| formula | space group | case | method | remark | result |
|---|---|---|---|---|---|
| La2H2Cl3I | #156 | neutral F interstitial defect, 32-atom cell, from the pure elements | r2SCAN+D3(BJ) | - | formation energy -1.40 eV |
| Cd4Mg2S4TeSe | #8 | - | HSE | - | heat of formation -0.92 eV per atom |
| ScPdP | P-62m | (10-10) surface, 22.6 Å film | HISS | - | work function 2.66 eV |
| GaIn6As7 | #1 | Ge incorporated on the As sublattice (site 3 of 4), 1 in 14 | MACE-MPA-0 (machine-learned potential) | - | substitutional energy 0.78 eV |
| Hf4Zr2CoBi2 | Amm2 | - | HSE | - | volume 21.4 Å^3/atom |
| 2H-VSe2 | P63/mmc | neutral Se interstitial, 24-atom cell | DFT-LDA | doubtful: the moment doesn't fit the electron count, so bands are partly filled on this k-mesh | calculated gap between the highest occupied and lowest unoccupied levels 0.000 eV |
| (100) ordered Zr0.5Ti1.5Ge surface | #107 | 5.6 Å film | GGA-PBEsol | - | work function 3.80 eV |
| Co5Te6 | - | (10-11) slab, about 11 Å thick, with S for the outermost Te | HSE | - | work function 5.12 eV |
| (110) NiMg5 surface | #123 | 4.4 Å film | EAM (force field) | - | surface energy σ 0.47 J/m2 |
| Pt8La3Ca | #160 | neutral antisite La on the Pt sublattice (site 4 of 4), 48-atom cell | r2SCAN+D3(BJ)-ATM+SOC | - | DOS near EF (about ±0.4 eV) 0.490 states/eV per atom |
| ZrAu2Ga | Fm-3m | (110) surface, 4.6 Å film | SevenNet-0 (machine-learned potential) | - | surface energy σ 0.79 J/m2 |
| (010) Sn2SrTe3 surface | #12 | 20.5 Å film | r²SCAN | - | calculated minimum vertical band gap 0.337 eV |
| (100) In3NSb2 surface | #119 | 6.3 Å film | HSE | - | calculated minimum vertical band gap 0.371 eV |
| (100) ScY4La4 surface | #139 | 10.6 Å film | GGA-PBEsol | - | nearest-neighbor distance averaged over all atoms 3.426 Å; slab thickness between the outermost nuclei 8.807 Å; min. internuclear distance 3.341 Å |
| Sn2InAg5Au4 | #156 | Ga incorporated on the Sn sublattice (site 1 of 2), 1 in 8 | GGA-PBEsol | - | substitutional energy -0.43 eV |
| copper(I) tetrabromoaluminate | #5 | - | GW (G0W0 from HSE06) | - | median energy of optical excitations 10.39 eV |
| GeCr2VSe6 | #146 | neutral H interstitial defect, 40-atom cell | HSE | - | DOS near EF (about ±0.4 eV) 0.125 states/eV per atom; spin polarisation of the electronic states near the Fermi level -37.30 %; net μ_spin per cell 29 μ_B |
| Al5Ni4Co | #12 | - | HSEsol | - | calculated band gap Eg 0.00 eV |
| ZnCuIrY3Mg3 | #143 | neutral antisite Ir on the Mg sublattice, 27-atom cell | MS-B86bl | - | DOS near EF (about ±0.4 eV) 0.722 states/eV per atom |
| (110) ordered PdIn0.5Ga0.5 surface | #123 | 10.9 Å film | HSE | - | DOS near EF (about ±0.2 eV) 0.269 states/eV per atom |
| SrCuO2 | - | (100) film, about 9 Å thick | optB88-vdW | - | work function 2.40 eV |
| (11-20) NiPd2Co surface | #160 | 4.0 Å film | EAM (force field) | - | surface energy σ 1.90 J/m2 |
| MoZr4HfN6 | #6 | neutral antisite Mo on the Zr sublattice (site 2 of 4), 24-atom cell | r²SCAN | - | average nearest-neighbor outward relaxation at the defect site -0.052 Å; greatest distance moved by any host atom 0.054 Å |
| (110) fergusonite gadolinium niobate surface | - | 14.4 Å film | HSE | - | largest local magnetic moment (spin contribution) 6.942 μ_B |